DFT results

formula	case	method	remark	result
SiMe3(NHSiMe3) adsorbed on α-cristobalite SiO2(101) with 2.4 OSiMe3 and 2.4 OH per nm²	coverage 0.61 per nm², intact	RPBE-D3//r²SCAN+rVV10	not checked against measurements; one of several forms of this termination	E_ad (negative values indicate attraction to the surface) -0.58 eV
adsorbed RuO4 on hydroxylated bixbyite-type Y2O3(111), 3.1 bridging OH/nm²	coverage 0.52 per nm², intact	HSE06-D3//r²SCAN+rVV10	not checked against measurements; the gap nearly closes, so it's sensitive to the cell and method	E_ad (negative values indicate attraction to the surface) -1.31 eV
CH3 on Mo(110) with 10.7 preadsorbed F atoms per nm²	1.12 nm² cell	rev-vdW-DF2	this method missed its lab check on clean surfaces; the layer has a lower arrangement that the search missed	adsorption energy, with more negative values meaning stronger binding -2.34 eV; change in adsorption energy relative to the clean surface (positive = weaker binding) 0.34 eV
acetylacetone (enol) adsorbed on aminated monoclinic HfO2(001), with 3.8 bridging NH2 and 3.8 bridging OH per nm²	coverage 0.95 per nm², intact	HSE06-D3//r²SCAN+rVV10	not checked against measurements; the surface is metastable, as it has a lower form; at best metastable, as a reacted form is lower in r2SCAN+rVV10	E_ad (negative values indicate attraction to the surface) -0.79 eV
Hf(NMe2)4 adsorbed on θ-TaN(0001), with a full layer of NH in the places of the next N	coverage 1.12 per nm², intact	vdW-DF2	not checked against measurements; an idealized termination	E_ad (negative values indicate attraction to the surface) -0.83 eV
NHNH on Ir(111)	-	rev-vdW-DF2	this method missed its lab check	adsorption energy, with more negative values meaning stronger binding -2.15 eV; formation energy relative to NH3(g) and H2(g) 1.09 eV
SiH3(NiPr2) adsorbed on hydroxylated rutile SnO2(110), with 4.7 terminal OH and 4.7 bridging OH per nm²	coverage 0.78 per nm², intact	rev-vdW-DF2//r²SCAN+rVV10	not checked against measurements; depends on the slab's thickness; at best metastable, as a reacted form is lower in r2SCAN+rVV10	E_ad (negative values indicate attraction to the surface) -0.54 eV
SiH2(NEt2)2 adsorbed on β-Si3N4(0001) with 6.0 NH2 and 6.0 NH per nm²	coverage 0.67 per nm², intact	rev-vdW-DF2//r²SCAN+rVV10	not checked against measurements	E_ad (negative values indicate attraction to the surface) -0.62 eV
H2 adsorbed on Ru(0001) precovered with 2.5 (Cp) per nm²	1.59 nm² cell	RPBE//rev-vdW-DF2	the same calculation in rev-vdW-DF2 missed its lab check on clean surfaces; an adsorbed state may be short-lived	adsorption energy, with more negative values meaning stronger binding -0.19 eV
InMe3 adsorbed on hydroxylated wurtzite ZnO(10-10), with 3.0 terminal OH, 3.0 bridging OH and 3.0 H2O per nm²	coverage 0.75 per nm², intact	rev-vdW-DF2//r²SCAN+rVV10	not checked against measurements; a bond of the surface opens	E_ad (negative values indicate attraction to the surface) -0.81 eV
H2O2 on AlN(0001), top Al atoms three-quarters NH2-terminated and one-quarter NH3-terminated	coverage 1.00 per nm², intact	rev-vdW-DF2//r²SCAN+rVV10	not checked against measurements; the slab has an unscreened polarization field	E_ad (negative values indicate attraction to the surface) -0.43 eV
CH3NCH2 adsorbate on Ni-terminated δ-Ni2Si(100) (lattice axes b < a < c)	-	RPBE//rev-vdW-DF2	the same calculation in rev-vdW-DF2 missed its lab check	adsorption energy, with more negative values meaning stronger binding -0.82 eV; formation energy taking CH4(g), NH3(g) and H2(g) as reference states 2.50 eV
SiBr4 on the Si-terminated (110) surface of Mo3Si	-	r²SCAN+rVV10//rev-vdW-DF2	the same calculation in rev-vdW-DF2 missed its lab check	adsorption energy, with more negative values meaning stronger binding -0.67 eV; formation energy taking HBr(g), SiH4(g) and H2(g) as reference states -3.80 eV
SiBr4 adsorbed on hydroxylated m-ZrO2(-111), 4.5 bridging OH nm⁻²	coverage 0.75 per nm², intact	r²SCAN+rVV10	not checked against measurements; partly dissociated, with a bond stretched by over 18%; a bond of the surface opens	E_ad (negative values indicate attraction to the surface) -2.28 eV
Al(C2H5)3 on the Al-terminated (110) surface of Al3Ta	-	r²SCAN+rVV10//rev-vdW-DF2	the same calculation in rev-vdW-DF2 missed its lab check; some starts fell apart, so it may be short-lived	adsorption energy, with more negative values meaning stronger binding -1.61 eV; formation energy E_f with respect to solid aluminum and gaseous CH4 and H2 3.27 eV
SiMe3(NMe2) adsorbed on bare bixbyite In2O3(111)	coverage 0.56 per nm², intact	RPBE-D3//r²SCAN+rVV10	not checked against measurements	E_ad (negative values indicate attraction to the surface) -1.06 eV
pyridine adsorbed on bare CoSi2(111), ending in a Si-Co-Si trilayer	coverage 0.91 per nm², intact	rev-vdW-DF2	not checked against measurements	E_ad (negative values indicate attraction to the surface) -1.23 eV
NF3 adsorbed on the amorphous InGaZnO4 surface carrying 6.9 OH per square nanometre	coverage 0.86 per nm², intact	HSE06-D3//r²SCAN+rVV10	not checked against measurements; one small patch, and a learned potential made the glass; the surface is metastable, as it has a lower form; at best metastable, as a reacted form is lower in r2SCAN+rVV10	E_ad (negative values indicate attraction to the surface) -0.24 eV
Ti(OMe)4 adsorbed on bare NiSi(010), in the setting Pnma, whose b is the shortest axis	coverage 0.89 per nm², intact	r²SCAN+rVV10	not checked against measurements; partly dissociated, with a bond stretched by over 18%; the thin slab distorts; counts from the monomer, though the vapour can be largely dimers; the surface is metastable, as it has a lower form	E_ad (negative values indicate attraction to the surface) -3.63 eV
atomic O adsorbed on a free monolayer of MoS2, with one top S in 16 missing	coverage 0.72 per nm²	ωB97M-V//r²SCAN+rVV10	not checked against measurements	E_ad (negative values indicate attraction to the surface) -7.15 eV; energy of adsorption from half an isolated O2 molecule -4.47 eV
NH adsorbed on amorphous Al2O3 with 7.2 OH per nm²	coverage 0.90 per nm², intact	rev-vdW-DF2//r²SCAN+rVV10	not checked against measurements; one small patch, and a learned potential made the glass; the surface is metastable, as it has a lower form; at best metastable, as a reacted form is lower in r2SCAN+rVV10; a bond of the surface opens	E_ad (negative values indicate attraction to the surface) -1.63 eV
benzene adsorbed on Si(100)-(2×1), with one Cl on each dimer atom	coverage 0.85 per nm², intact	r²SCAN+rVV10	not checked against measurements	E_ad (negative values indicate attraction to the surface) -0.29 eV
W(CO)6 on an initially clean TiO2(101) surface, anatase polymorph	coverage 0.86 per nm², intact	rev-vdW-DF2//r²SCAN+rVV10	not checked against measurements	E_ad (negative values indicate attraction to the surface) -0.61 eV
NH3 on a free-standing MoSe2 monolayer	coverage 0.66 per nm², intact	rev-vdW-DF2//r²SCAN+rVV10	not checked against measurements	E_ad (negative values indicate attraction to the surface) -0.16 eV